Computed values

When the band of the antisymmetric C-H stretch of CH3 bonded to N (the higher in wavenumber of 2 such; 3 modes per cell) at the reacting site after the step O-H* + Hf(NMe2)4 → O-Hf(NMe2)3* + HNMe2 on β-Si₃N₄(0001) (OH: 6.0 nm⁻², NH: 6.0 nm⁻²) (1.5 nm² supercell) is calculated with rev-vdW-DF2 (remark: not checked against measurements; the product may have lower forms), the infrared intensity (per cell, field normal to the surface) is 1.4 km/mol.

We ran r2SCAN+rVV10 on the band of the Si-O stretch of OH bonded to Si (mixed with the bend of OH bonded to Si; motion of the slab's own bonds; the higher in wavenumber of 2 such; 2 modes per cell) at the reacting site before the step O-H* + MoO2Cl2 → O-MoO2Cl* + HCl on Si₀.₅Ge₀.₅(100) dimer row with OH on Si and H on Ge in every dimer, alternating side to side (1.2 nm² supercell) (remark: not checked against measurements; one random arrangement of the alloy) and found that its infrared intensity (per cell, field normal to the surface) is 2.1 km/mol.

We ran r2SCAN+rVV10 on the band of the symmetric C-H stretch of CH3 bonded to O (3 modes per cell) at the reacting site after the step Si-H* + Hf(OMe)4 → Si-Hf(OMe)3* + MeOH on Si(100)-(2×1), with one H on each dimer atom (1.2 nm² cell) (remark: not checked against measurements; the product may have lower forms) and found that its infrared intensity (per cell, field normal to the surface) is 49 km/mol.

When the band of the bend of OH bonded to two Al and Ru (the higher in wavenumber of 2 such; one mode per cell) at the reacting site after the step Ru(chd)(CO)3 → Ru(chd)(CO)2* + CO (chd = 1,3-cyclohexadiene) on hydroxylated α-Al2O3(0001), with 15.3 bridging OH per nm² (1.4 nm² cell) is calculated with DFT-PBEsol (remark: not checked against measurements; the product may have lower forms), the infrared intensity (per cell, field normal to the surface) is 30 km/mol.

When the band of the rock of CH2 bonded to C and N (mixed with the torsion of OH bonded to Si; C-C stretch of CH2 bonded to two C; the 2nd highest in wavenumber of 4 such; one mode per cell) at the reacting site after the step O-H* + SiMe3(NC4H8) → O-SiMe2(NC4H8)* + CH4 on α-cristobalite SiO2(101) with 4.9 single silanols per nm² (1.6 nm² cell) is calculated with DFT-PBEsol (remark: not checked against measurements; the product may have lower forms), the infrared intensity (per cell, field normal to the surface) is 2.2 km/mol.

When the band of the in-plane vibration of H bonded to three Ru (the higher in wavenumber of 2 such; one mode per cell) at the reacting site after the step MeOH → OMe* + H* (MeOH dissociates at a bond to H) on Ru(0001) surface with a (2×2) overlayer of O in hcp hollows at 0.25 ML coverage (1.0 nm² supercell) is calculated with r2SCAN+rVV10 (remark: not checked against measurements; the product may have lower forms), the infrared intensity (per cell, field normal to the surface) is 0.8 km/mol.

We ran rev-vdW-DF2 on the band of the wag of CH2 bonded to C and three Mo (one mode per cell) at the reacting site before the step Et* + H* → C2H6 (earlier: C2H6 dissociates at a bond to H) on bare Mo(110) (1.1 nm² cell) (remark: not checked against measurements) and found that its infrared intensity (per cell, field normal to the surface) is 1.7 km/mol.

When the band of the antisymmetric Si-C stretch of CH3 bonded to Si (mixed with the rock of CH3 bonded to Si; 2 modes per cell) at the reacting site after the step SiMe3(NMe2) → SiMe3* + NMe2* on adsorbate-free monoclinic HfO₂(-111) (1.3 nm² supercell) is calculated with r2SCAN+rVV10 (remark: not checked against measurements; the product may have lower forms), the infrared intensity (per cell, field normal to the surface) is 0.1 km/mol.

When the band of the antisymmetric C-H stretch of CH3 bonded to Si (the lower in wavenumber of 2 such; 4 modes per cell) at the reacting site after the step SiMe3(NMe2) → SiMe3* + NMe2* on bare Al(111) (1.1 nm² cell) is calculated with rev-vdW-DF2 (remark: not checked against measurements; the product may have lower forms), the infrared intensity (per cell, field normal to the surface) is 17 km/mol.

We ran rev-vdW-DF2 on the band of the Hf-Cl stretch of Cl bonded to Hf (mixed with the antisymmetric Zn-O stretch of O bonded to Hf and three Zn; one mode per cell) at the reacting site after the step HfCl4 → HfCl3* + Cl* on bare (10-10) surface of wurtzite ZnO (1.3 nm² supercell) (remark: not checked against measurements; the product may have lower forms; less sure, as it couples to atoms that were held) and found that its infrared intensity (per cell, field normal to the surface) is 8.5 km/mol.

We ran DFT-PBEsol on the band of the Ga-O stretch of O bonded to Ga and Mo (mixed with the Mo-O stretch of O bonded to Ga and Mo; one mode per cell) at the reacting site after the step O-MoO2Cl* + H2O → O-MoO2(OH)* + HCl (earlier: MoO2Cl2 binds at O-H and loses Cl as HCl) on amorphous InGaZnO₄ surface carrying 6.9 × 10¹⁴ OH/cm² (1.2 nm² supercell) (remark: not checked against measurements; one small patch, and a learned potential made the glass; the product may have lower forms; rough, from few k-points) and found that its infrared intensity (per cell, summed over both in-plane directions) is 220 km/mol.

We ran rev-vdW-DF2 on the band of the symmetric Si-C stretch of CH3 bonded to Si (one mode per cell) at the reacting site after the step O-H* + SiMe3(NMe2) → O-SiMe3* + HNMe2 on Y₂O₃(111) (bixbyite, hydroxylated, 3.1 bridging OH/nm²) (1.9 nm² supercell) (remark: not checked against measurements; the product may have lower forms) and found that its infrared intensity (per cell, field normal to the surface) is 0.2 km/mol.